Calculated properties

a mean-field microkinetic model on RPBE//rev-vdW-DF2 (worse than guessing on published processes) gives thermal ALD of molybdenum films on Mo(111) from MoO2Cl2, with NH3 as the second reactant (doses: 10 Pa for 2 s then 100 Pa for 10 s, with 5 s purges) (remark: this model missed its lab check; a real surface may go on oxidising; saturation is unsure, as dense layers rebuild the surface; no growth of Mo; that may be false, as this functional puts deposition too far uphill) a net Mo loading per cycle at T = 400 °C of 0.00 atoms/nm². a mean-field microkinetic model on r²SCAN+rVV10//rev-vdW-DF2 (worse than guessing on published processes) predicts that thermal ALD of Mo2N on Mo/N-terminated β-Mo2N(001) from MoH2Cp2, then N2H4 (doses: 10 Pa for 2 s then 100 Pa for 10 s, with 5 s purges) (remark: this model missed its lab check; the model lacks some of a nitride's states, so a lack of growth may be false; the precursor already loosens a ligand as it lands; the model has no sink for the precursor's carbon, so any that stays limits growth; saturation is unsure, as dense layers rebuild the surface; no growth of Mo2N, with solid C favoured; that may be false, as this functional puts deposition too far uphill) has a net Mo loading per cycle at T = 400 °C of 0.00 atoms/nm² and a net N loading per cycle at T = 400 °C of 0.00 atoms/nm². a mean-field microkinetic model on rev-vdW-DF2 (worse than guessing on published processes) gives thermal ALD of MoSi2 on Mo/Si-terminated tetragonal MoSi2(110) from Mo((CH3)3CN)2(N(CH3)2)2, then SiH4, then H2 (doses: 10 Pa for 2 s then 100 Pa for 10 s then 100 Pa for 10 s, with 5 s purges) (remark: this model missed its lab check; growth from the precursor alone may be false; the model has no sink for the precursor's carbon, so any that stays limits growth; saturation is unsure, as dense layers rebuild the surface; no growth of MoSi2, with solid Si3N4 favoured; that may be false, as this functional puts deposition too far uphill) a net Mo loading per cycle at T = 100 °C of 0.0086 atoms/nm², a net Si loading per cycle at T = 100 °C of 0.017 atoms/nm², a net Mo loading per cycle at T = 200 °C of 0.00 atoms/nm², a net Si loading per cycle at T = 200 °C of 0.0079 atoms/nm², a net Mo loading per cycle at T = 300 °C of 0.015 atoms/nm² and a net Si loading per cycle at T = 300 °C of 0.031 atoms/nm².